We ran HSE on a strontium vacancy in strontium molybdenum nitride (SrMoN3) [No. 1] (Wyck. 1a, frac. coords. 0.06 0.54 0.47) (remark: further charges may be stable) and found that its transition level above valence band (0/-1) is 0.60 eV, its transition level below conduction band (0/-1) is 0.82 eV, its transition level above valence band (-1/-2) is 1.16 eV and its transition level below conduction band (-1/-2) is 0.26 eV.

We ran r²SCAN on an aluminum vacancy next to carbon substituting for aluminum in alpha-Al2O3 [No. 167] (remark: C_Al–v_Al(-3) may not be converged; C_Al–v_Al(-4) may not be converged) and found that its transition level above valence band (-3/-4) is 5.59 eV.